* ordered TiTe₀.₂₅S₀.₇₅ in P6̄m2, under +4.5% shear between [11̄00] and [112̄0]: r2SCAN meta-GGA average distance from each atom to its closest neighbor 2.509 Å, minimum first-shell distance around Ti 2.462 Å, longest Ti–neighbour distance in the first coordination sphere 2.783 Å
* titanium tin selenide TiSnSe₄, nanosheet: DFT-LDA average distance from each atom to its closest neighbor 2.564 Å, thickness excluding van der Waals radii 3.138 Å, cell parameter a 3.556 Å, b lattice parameter 6.468 Å, avg. NN distance at the Ti site (6 neighbors) 2.542 Å
* MoSSe, nanosheet, +1% in-plane biaxial strain: r2SCAN meta-GGA average distance from each atom to its closest neighbor 2.452 Å, thickness excluding van der Waals radii 3.320 Å, minimum first-shell distance around Se 2.534 Å, longest Se–neighbour distance in the first coordination sphere 2.543 Å
* cesium lead selenide Cs₂PbSe₃ in C2/m, cell parameters taken from Cs₂SnSe₃: r2SCAN meta-GGA average distance from each atom to its closest neighbor 2.925 Å, avg. NN distance at the Pb site (4 neighbors) 2.637 Å
* TaNb3C2N2 in C2/m, +4.5% biaxial strain in the (100) plane, other dimensions held: DFT (PBE) average distance from each atom to its closest neighbor 2.253 Å, minimum first-shell distance around Nb 2.236 Å, longest Nb–neighbour distance in the first coordination sphere 2.367 Å
* intermetallic GdLaNi₄ in F4̄3m, cell parameters taken from GdLaPt₄: DFT (PBEsol) average distance from each atom to its closest neighbor 2.830 Å, avg. NN distance at the Ni site (6 neighbors) 2.716 Å
* titanium tin sulfide TiSn₃S₈ in P3̄m1, cell parameters taken from TiSn₃Se₈: PBE+D3(BJ) average distance from each atom to its closest neighbor 2.589 Å, avg. NN distance at the S site (3 neighbors) 2.589 Å
* ordered MnTe₀.₇₅Se₀.₂₅ in Pm3̄m, cell parameters taken from Ca₄Te₃Se: DFT (PBEsol) average distance from each atom to its closest neighbor 3.102 Å, avg. NN distance at the Mn site (6 neighbors) 3.102 Å
* vanadium molybdenum sulfide V₂MoS₆, nanosheet, cell parameters taken from W₂MoS₆: DFT (PBEsol) average distance from each atom to its closest neighbor 2.331 Å, thickness excluding van der Waals radii 3.101 Å, avg. NN distance at the V site (6 neighbors) 2.332 Å
* AlB₂N₂P in Cm, cell parameters taken from GaB₂N₂P: DFT (PBEsol) average distance from each atom to its closest neighbor 1.545 Å, avg. NN distance at the Al site (2 neighbors) 1.800 Å
* lutetium cadmium sulfide Lu₂CdS₄ in Fd3̄m, (001) plane strained biaxially by +1.6%, remaining dimensions unchanged: r2SCAN meta-GGA average distance from each atom to its closest neighbor 2.622 Å, minimum first-shell distance around Lu 2.698 Å, longest Lu–neighbour distance in the first coordination sphere 2.709 Å
* Mg₃Zn₄S₂Se₅ in R3m, under +2.25% shear between [11̄00] and [0001]: DFT (PBE) average distance from each atom to its closest neighbor 2.467 Å, minimum first-shell distance around Se 2.478 Å, longest Se–neighbour distance in the first coordination sphere 2.597 Å